Calculated properties

formula, case, method, remark, ε(+1/-1) − E_VBM (monoclinic HfO2) [eV]
(V_O + H) near the interface of amorphous SiO2 with overlying monoclinic HfO2(001), 0.2 Å into the monoclinic HfO2 from interface 1, HISS, one site in one model; the defect moves or rebonds away from this site; includes a wider rearrangement of the stack; its depth differs with its charge; the same calculation in HSE06 missed its lab check, 5.21